Calculated properties

- trigonal PbHgS$_2$ (space group P3m1, No. 156), at 2 GPa: PBEsol harmonic average of the effective mass of holes over crystal directions 0.607 m_0
- orthorhombic CsLuCdSe$_3$ (space group Cmcm, No. 63), on the lattice of CsLuCdTe3: SCAN (remark: doubtful) harmonic average of the effective mass of holes over crystal directions 1.068 m_0
- YGaI2Cl2 (space group P-1), -1% biaxial strain in the (001) plane: r²SCAN+rVV10 harmonic average of the effective mass of holes over crystal directions 0.749 m_0, elastic strain energy 0.605 meV/atom, average of the two in-plane principal stresses (tension taken as positive) -0.250 GPa
- tetragonal CdZrN$_2$ (space group I4$_1$/amd, No. 141): r2SCAN harmonic average of the effective mass of holes over crystal directions 0.578 m_0, VRH shear modulus G 89.28 GPa, Hill Young's modulus E$_H$ 230.3 GPa, stiffness matrix element C11 331.1 GPa, stiffness matrix element C12 169.4 GPa
- rhombohedral Na$_2$InBiBr$_6$ (space group R3, No. 146): r2SCAN harmonic average of the effective mass of holes over crystal directions 0.899 m_0
- monoclinic C$_4$H$_9$Cl$_2$F$_3$O$_3$PSSb (space group P2$_1$/c, No. 14): optB88-vdW harmonic average of the effective mass of holes over crystal directions 3.400 m_0
- triclinic C$_4$H$_4$Cl$_2$ (space group P$\bar{1}$, No. 2), at 1.5 GPa: r²SCAN+D3(BJ) (remark: doubtful) harmonic average of the effective mass of holes over crystal directions 3.207 m_0
- AlGaTeSSe (space group Pc): r2SCAN harmonic average of the effective mass of holes over crystal directions 0.578 m_0
- C7H3IN4 (space group P21), at 4.5 GPa: r²SCAN+D3(BJ) harmonic average of the effective mass of holes over crystal directions 0.949 m_0
- GaAl4B3N8 (space group P3m1): r²SCAN-L harmonic average of the effective mass of holes over crystal directions 0.550 m_0
- monoclinic nitrogen (space group C2/m, No. 12), at 1.5 GPa: HSE06+D3 (remark: doubtful) harmonic average of the effective mass of holes over crystal directions 3.935 m_0
- beta-gallium(II) sulfide (space group P6$_3$/mmc, No. 194), -0.75% uniaxial strain along [11-20]: MS1 harmonic average of the effective mass of holes over crystal directions 0.570 m_0
- monoclinic Mg$_2$Cd$_2$Se$_3$Te (space group C2, No. 5): WC harmonic average of the effective mass of holes over crystal directions 0.343 m_0
- monoclinic LiCdInSe$_3$ (space group Cm, No. 8), +2% biaxial strain in the (010) plane: TASK (remark: doubtful) harmonic average of the effective mass of holes over crystal directions 0.627 m_0
- 1T-Sc$_2$CCl$_2$: TASK (remark: doubtful) harmonic average of the effective mass of holes over crystal directions 1.117 m_0
- C-type lutetium pyrosilicate, +2.25% shear strain between [001] and [010]: r2SCAN harmonic average of the effective mass of holes over crystal directions 2.708 m_0, elastic strain energy 1.566 meV/atom, shear stress τ 1.779 GPa